Simulation summary

formula & symmetry & case & theory & remark & result \\
\hline
β-phase Si$_3$N$_4$(0001) covered by 6.0 OH and 6.0 NH per nm² & - & full inhibitor layer of butanal (bound by butanal + H* → C4H9O*), 1.50 nm² cell, 6.0 molecules per nm² & HSE06-D3(BJ)//r2SCAN+rVV10 & r2SCAN+rVV10 missed its lab check on layers' densities and losses; the slab has a lower form; this layer may not form & mean reaction energy per molecule -0.68 eV; reaction energy of putting back the most weakly held molecule -0.33 eV \\
bare RuAl(110) & - & surface Al atom (bonded to 6 Ru and 4 Al, and to F and C of the adsorbate; level with the adsorbate-free surface's top heavy atom) beside reacted hexafluorobutadiene (split into 3 × F (on Al and Ru) and C4F3 (on Al and Ru)), coverage 1.00 per nm² & r2SCAN ΔSCF on r2SCAN+rVV10 geometries & its lab check passed, but had no case like this; other products may be lower & core-level Al 2p3/2 binding-energy shift (relative to the substrate's own line) 1.20 eV; initial-state part of the Al 2p3/2 shift (relative to the substrate's own line) 1.01 eV; final-state (screening) part of the Al 2p3/2 shift (relative to the substrate's own line) 0.19 eV \\
a-Zr$_2$Al$_2$O$_7$ & - & reaction Al-O + H2O → Al-OH + H-O of one molecule with one Al-O bond, at one 1.82 Å bond picked as typical, with the attacked Al bonded to 5 O, and the leaving O to 1 Al and 2 Zr at angles of 108° and 136° to the bond & PBE0-D3(BJ) on r2SCAN+rVV10 geometries & a learned potential made the glass; the attacked bond doesn't fully break; a higher saddle may lie on the way & calculated gap of the cell at Γ (at the transition state) 6.27 eV \\
CCHCHCHCCHC/Ru(10$\bar{1}$1) & - & - & rev-vdW-DF2 & - & shortest bond from adsorbate C to surface Ru 1.99 Å; longest C-C bond length within the adsorbate 1.45 Å \\
a-In–Ga–Zn–O with cation ratio In:Ga:Zn = 1:3:2 & - & Zn atom (neighbours O at 1.88, 1.91 and 2.20 Å; nearest metal Ga at 2.74 Å; 4.56 Å from the defect) at an O vacancy holding one H (charge 0; as H on metal; the missing O was bonded to 3 Ga; nearest metals Ga at 1.9 Å, Ga at 1.9 Å, Ga at 2.5 Å, Ga at 3.3 Å and Ga at 3.3 Å) & LAK on r2SCAN geometries & not checked against measurements; a learned potential made the glass; the isotropic part lacks core polarization; this form is never the stable one in HSE06 & isotropic ⁶⁷Zn hyperfine coupling 162 MHz; principal ⁶⁷Zn hyperfine value (smallest in size) 150 MHz; principal ⁶⁷Zn hyperfine value (middle in size) 156 MHz; principal ⁶⁷Zn hyperfine value (largest in size) 180 MHz \\
cubic titanium mononitride & Fm$\bar{3}$m & in biaxial tension in (110), equal strains in the plane, free along its normal & r²SCAN & run without spin, though a magnetic state lies lower at the highest stress & mean in-plane true stress (at 0.8% biaxial strain) 4.92 GPa; mean in-plane true stress (at 2% biaxial strain) 11.7 GPa; mean in-plane true stress (at 4% biaxial strain) 21.6 GPa; mean in-plane true stress (at 6% biaxial strain) 30.0 GPa; mean in-plane true stress (at 8% biaxial strain) 37.4 GPa \\
diamond (carbon) & - & substitutional Ti impurity (Ti$_{\mathrm{C}}$), neutral, 1e20 defects/cm³, 300 K, relaxation-time approximation & r2SCAN + T-matrix and Boltzmann transport & this method missed its lab check & phonon frequency (below which 50% of the heat is carried) 4.8 THz; phonon mean free path (below which 50% of the heat is carried) 1800 nm \\
short-circuited SrIrO$_3$/PbTiO$_3$/SrIrO$_3$ (001) capacitor with a tetragonal P4mm film and IrO$_2$-terminated electrodes & - & 17 cation planes thick, ending in PbO, cubic perovskite SrIrO3 strained to fit the film, abrupt single-domain model & PBEsol on r2SCAN+rVV10 geometries & not checked against measurements; a band edge is near the Fermi level in r2SCAN+rVV10, so carriers may spill into the film & out-of-plane electric field in the film (negative if it opposes the polarization) -3.0 MV/cm \\